First-principles data

r²SCAN predicts that Al4Au4Sr3Y in Pm has a V/N of 23 Å³/atom.
HSE gives Br6Cs2MnSr in P-3m1 a calculated electronic band gap of 4.5 eV.
BEEF-vdW predicts that Sc3NiZn2 in P4/mmm has a density of electronic states g(E) within roughly 0.2 eV on either side of the Fermi level of 0.807 states/eV per atom.
DFT-LDA gives NbVI6 in P-31m (remark: doubtful: the moment doesn't fit the electron count, so bands are partly filled on this k-mesh) a max. atomic spin moment ms of 2.109 μB.
HSE gives the point defect Sn_Sc (site 2 of 4) in AlInN4Sc2 in Pmm2 (12.5% Sn) a calculated widest gap in the density of states around EF of 2.574 eV and a calculated HOMO-LUMO gap of 0.000 eV.
r²SCAN predicts that the (11-20) surface of BeHfSi in P63/mmc (9.2 Å film) has a mean distance to the closest neighbouring atom of 2.342 angstrom, an extent of the slab's atomic coordinates along the surface normal of 7.638 angstrom and a min. internuclear distance of 2.128 angstrom.
vdW-DF-cx predicts that the point defect Zr_Ca in infinite-layer CaCuO2 (1 in 8) (remark: doubtful: it includes the strain energy of another functional's geometry) has a substitutional energy of -1.9 eV.
PBEsol+D3(BJ) predicts that Ag4Ba2Ca2F4STe3 in I4mm has an electron effective mass m* of 0.24 m₀.
HSE gives Cr substituting for Si (site 3 of 4) in SnSi2N4 in Pm (1 in 8) a calculated widest gap in the density of states around EF of 2.301 eV, a calculated HOMO-LUMO gap of 2.301 eV, a total magnetization of the cell of 2 μB and a max. atomic spin moment ms of 1.906 μB.
r2SCAN+rVV10 gives a nanosheet of In2S2SeSi in P-1 (2 layers) a mean distance to the closest neighbouring atom of 2.392 angstrom, a separation of the outermost nuclei along the surface normal of 10.19 angstrom and an average spacing between neighboring layers of 5.915 angstrom.
GGA-PBEsol gives the point defect Ta_i (q = 0) in Ni5Ta2 in C2/c (28-atom cell) a density of electronic states g(E) within roughly 0.4 eV on either side of the Fermi level of 0.686 states/eV per atom.
r²SCAN predicts that ThSi2-type Si2Y (110) in I41/amd (13.8 Å film) has an electron work function of 3.9 eV. Experiment gives Si2Y (phase not stated) a work function of 3.2 eV (thermionic emission).
HSE gives a neutral Sb vacancy in Ga5As3Sb2 in Cm (30-atom cell, from the pure elements) (remark: doubtful: it includes the strain energy of another functional's geometry) a defect formation energy of 3.1 eV.
GGA-PBEsol predicts that HfSiTa (001) in I4/mmm (7.2 Å film) has a density of electronic states g(E) within roughly 0.2 eV on either side of the Fermi level of 0.592 states/eV per atom.
HISS gives the (11-20) surface of Ge2HfTiO6 in R3m (11.2 Å film) an electron affinity of 2.4 eV.
r²SCAN predicts that AlB4InN2Sb4 in Cm has a formation enthalpy of 0.1 eV per atom.
DFT-LDA predicts that GeSi5Ti2V8 in P1 has a density of electronic states g(E) within roughly 0.4 eV on either side of the Fermi level of 0.826 states/eV per atom.
GGA-PBEsol gives Ag2Au3Zn2 (001) in C2/m (12.6 Å film) a calculated electronic band gap of 0.0 eV.
HSE predicts that the (010) surface of FeCo3Ge in Cmcm (14.1 Å film) (remark: doubtful: it includes the strain energy of another functional's geometry) has a surface energy σ of 2.5 J/m^2.
GGA-PBEsol gives Al6Au3Sr2 (10-10) in P-62m (6.9 Å film) a calculated electronic band gap of 0.0 eV.
r2SCAN+SOC gives the point defect Pd_Ag (q = 0) in AgCu2Pd3 in P-3m1 (54-atom cell) a density of electronic states g(E) within roughly 0.4 eV on either side of the Fermi level of 0.519 states/eV per atom.
r²SCAN predicts that the (010) surface of BaPt2InSn in P21/m (9.3 Å film) has a surface energy σ of 0.8 J/m^2.
PET-OMat-S (machine-learned potential) predicts that AgAlCu5Pt (11-20) in R3m (4.2 Å film) has a surface energy σ of 1.2 J/m^2.
SevenNet-l3i5 (machine-learned potential) predicts that the point defect V_Pt (q = 0) in Ga2InLaPt in P4/nmm (30-atom cell, from the pure elements) has a defect formation energy of 1.3 eV.
HSE predicts that Al3Hf2Zr2 in Cmmm has a density of electronic states g(E) within roughly 0.4 eV on either side of the Fermi level of 0.390 states/eV per atom.
MACE-MPA-0 (machine-learned potential) predicts that Al2C2Ti3W (11-20) in P3m1 (4.5 Å film) has a surface energy σ of 2.4 J/m^2.
r²SCAN gives Ni substituting for Rh (next to 3 Cr and 9 Rh) in CrRh3 in P-6m2 (1 in 27) a lattice parameter along the a axis of 2.664 angstrom, a c-axis lattice parameter of 8.510 angstrom, an average of the 12 shortest interatomic distances from the doping site of 2.626 angstrom and a ΔV/V (per-atom volumes) of -0.618 %.
AM05 gives Cu2NbO6V in R3 (remark: doubtful: it includes the strain energy of another functional's geometry) a formation enthalpy of -1.9 eV per atom.
optB88-vdW predicts that CaGa2Ge2Sr2 (010) in Immm (11.6 Å film) has a density of electronic states g(E) within roughly 0.2 eV on either side of the Fermi level of 0.393 states/eV per atom.
BEEF-vdW predicts that Cu2HfIn (110) in Fm-3m (4.5 Å film) (remark: doubtful: it includes the strain energy of another functional's geometry) has a surface energy σ of 1.3 J/m^2.
GGA-PBEsol gives YFeGe2 in R-3m (remark: not the ground state) a formation enthalpy of -0.6 eV per atom.
OFR2 predicts that the point defect Se_B (q = 0) in BSe4Y5 in I4/m (40-atom cell, from the pure elements) (remark: doubtful: it includes the strain energy of another functional's geometry) has a defect formation energy of -2.7 eV.